Calculated properties

At the DFT-PBE level, InNi2Sr2 (C2/c, no. 15) shows a max. atomic spin moment ms of 0.000 Bohr magnetons.
At the DFT-PBEsol level, HfO4V (P2_1/c, no. 14) shows a max. atomic spin moment ms of 0.987 Bohr magnetons.
According to PBE+U, Al3Eu5Ga2Sn (P-6m2, no. 187) has a max. atomic spin moment ms of 6.770 Bohr magnetons.
At the DFT-PBE level, Y3VAu5 (R-3) shows a max. atomic spin moment ms of 2.200 Bohr magnetons.
At the PBE+U level, Li3Na2O5V (C2/c, no. 15) shows a max. atomic spin moment ms of 0.000 Bohr magnetons.
According to PBE+U, Ca2Fe3O5 (C2/m, no. 12) has a max. atomic spin moment ms of 3.680 Bohr magnetons.
At the DFT-PBE level, LuMn12P7Sc (Pm, no. 6) shows a max. atomic spin moment ms of 2.530 Bohr magnetons.
At the DFT-PBEsol level, F4LiV (I4_1md, no. 109) (under biaxial strain of +2.4% in the (100) plane) shows a max. atomic spin moment ms of 1.500 Bohr magnetons, a strain energy of 4.949 meV/atom and an average in-plane normal stress (+ tensile, − compressive) of 3.030 GPa.
According to DFT-r2SCAN, Ni2GeO4F2 (Pnma) has a max. atomic spin moment ms of 0.891 Bohr magnetons.
At the LDA (VWN) level, BeCdPb2Ti (P4/nmm, no. 129) shows a max. atomic spin moment ms of 0.000 Bohr magnetons.
At the B3LYP level, holmium oxysulfide (P-3m1, no. 164) shows a max. atomic spin moment ms of 3.936 Bohr magnetons. Measurements on it find an ordered moment of 7.9 μB (for Ho, 1.5 K).
At the PW91 level, iron(III) niobate (Cmmm, no. 65) (remark: not the ground state) shows a max. atomic spin moment ms of 3.859 Bohr magnetons.
According to PBE+U, Tl2FeGaF7 (Imma) has a max. atomic spin moment ms of 3.780 Bohr magnetons.
According to PBE+U, AgMnO4Zr (Imma, no. 74) has a max. atomic spin moment ms of 3.930 Bohr magnetons.
According to DFT-PBE, manganese(II) oxide (R-3m, no. 166) (under biaxial strain of -2% in the (0001) plane) (remark: doubtful: differences from other cells or methods may come from unequal k-meshes, smearings or other settings) has a max. atomic spin moment ms of 4.039 Bohr magnetons. In the lab, unstrained MnO (AF rB1 (rhombohedrally distorted B1), R-3m) shows an ordered moment of 4.45 μB (for Mn).
At the DFT-PBE level, CdMnTe2 (P3m1, no. 156) (1.5 GPa) shows a max. atomic spin moment ms of 4.882 Bohr magnetons.